Simulation summary

| Compound | Space group | System | Theory | Remark | Result |
|---|---|---|---|---|---|
| orthorhombic La$_{2}$GaTe | Cmcm, No. 63 | (001) surface, 8.7 Å slab | GGA-PBEsol | - | surface energy σ 0.92 J/m² |
| monoclinic Ca$_{2}$LaSbO$_{6}$ | P2$_{1}$/c, No. 14 | (001) surface, 4.1 Å slab | PBEsol+D3 | - | calculated E$_{gap}$ 1.83 eV |
| orthorhombic Ca$_{2}$MgPt$_{2}$ | Immm, No. 71 | (100) surface, 8.6 Å slab | r²SCAN | - | workfunction 3.19 eV |
| monoclinic ordered HfS$_{1.5}$Se$_{0.5}$ | P2$_{1}$/m, No. 11 | - | HSE06+D3 | - | calculated E$_{gap}$ 1.58 eV |
| Y2Cu3GaGe4 | C222 | Li substituting for Cu (4-fold site), 1 in 9 | HSE06 | - | DOS within ~0.4 eV of E$_{F}$ 0.149 states/eV per atom |
| tetragonal BaAu$_{2}$SnSb | I$\bar{4}$m2, No. 119 | neutral antisite Sb on the Sn sublattice ($\mathrm{Sb_{Sn}}$), 25-atom host supercell | HSE06 | - | DOS within ~0.4 eV of E$_{F}$ 0.348 states/eV per atom |
| Ba5Ag3 | Fmmm | neutral He interstitial, 32-atom cell, Ba-rich | BEEF-vdW | doubtful: it includes the strain energy of another functional's geometry | E$_{f}$ 0.74 eV |
| hcp cobalt | P6$_{3}$/mmc, No. 194 | (0001) surface, 9.9 Å slab | LDA (VWN) | - | DOS within ~0.2 eV of E$_{F}$ 0.973 states/eV per atom; spin polarisation in the vicinity of the Fermi level -63.27 %; maximum atom-resolved spin moment 1.685 μB |